Calculated properties

We ran PET-OMat-S (machine-learned potential) on neutral antisite Bi on the Se sublattice (3-fold site) in a sheet of AgP2BiSe6 (30-atom cell, chemical potentials of the pure elements) and found that its E_f is 1.1 eV.
When the neutral O vacancy (6-fold site) in Sr2ZrRuO6 (I4/m) (30-atom cell, chemical potentials of the pure elements) is calculated with r2SCAN meta-GGA, the E_f is 5.1 eV.
We ran GGA-PBEsol on the neutral Sb vacancy (site 2 of 3) in In3GaPSb3 (Pmm2) (32-atom cell, chemical potentials of the pure elements) (remark: doubtful: it includes the strain energy of another functional's geometry) and found that its E_f is 2.2 eV.
We ran PET-MAD-S 1.6 (machine-learned potential) on the neutral Si vacancy (site 3 of 4) in HfTiSi4 (Amm2) (30-atom cell, chemical potentials of the pure elements) and found that its E_f is 1.5 eV.